| Compound | Space group | Theory | Remark | Result |
|---|---|---|---|---|
| BaCaCdSb2 | Cmc21 | mBEEF | doubtful: it includes the strain energy of another functional's geometry | enthalpy of formation -0.99 eV atom⁻¹ |
| Sn₂O₃ | P2₁/c | r2SCAN | - | ε(0) 17.3 |
| Lu₂Mn₃NiSi₄ | C222 | PBEsol | - | enthalpy of formation -0.69 eV atom⁻¹ |
| Sr₂CaMgO₄ | Cmmm | PBEsol | doubtful: the cell and its end members may not have kept one structure | energy of mixing ΔE_mix (reference states: Ca₃MgO₄ and Sr₃MgO₄, both in space group Cmmm) 58.55 meV/atom |